Simulation summary

| crystal | symmetry | system | functional | remark | result |
|---|---|---|---|---|---|
| hexagonal Co | P6_3/mmc | cleavage fracture on a (0001) plane decorated with Au_Co substitutional defects, 1 Au per 4 primitive in-plane unit cells (planar density 4.78 × 10¹⁴ cm⁻²), electrically neutral cell, fracture plane between layers 1.98 Å apart, Au inside the crystal before fracture | GGA-PBEsol | - | Bader charge of Au -0.67 e; shortest Au-Co distance 2.457 Å; magnetic moment of Au 0.14 μB; expansion normal to the sheet 0.19 Å |
| hydroxylated monoclinic HfO2(001), with 7.6 bridging OH per nm² | - | band of the O-H stretch of hydrogen-bonded OH bonded to two Hf (one mode per cell) at the reacting site before the step O-H* + O-MoO2Cl* → (O)2MoO2* + HCl (earlier: MoO2Cl2 binds at O-H and loses Cl as HCl), 1.1 nm² cell | rev-vdW-DF2 | such values missed their lab check in r2SCAN+rVV10 | harmonic wavenumber 2803 cm-1 |
| H/Rh(100) | - | least strongly bound atom of the H adlayer (10.4 nm⁻², 6 per cell), lowest-energy site, other adatoms remaining on the surface | rev-vdW-DF2 | - | largest displacement of a host atom (in the cell, from all its H atoms together) 0.04 Å; strain energy of the host lattice (in the cell, from all its H atoms together) 0.05 eV |
| substitutional Rh at a top-layer Si site of the Si-terminated NbSi2(10-12) surface | - | off-site relaxation of Rh | BEEF-vdW on rescaled rev-vdW-DF2 geometries | the same calculation in rev-vdW-DF2 missed its lab check on pure metals; metastable, as the impurity lies lower away from the site | substitution energy (Rh taken from solid Rh, Si returned to solid Si) 0.91 eV; segregation energy (from the like site 4.1 Å deep, negative if this site is favored) -0.48 eV |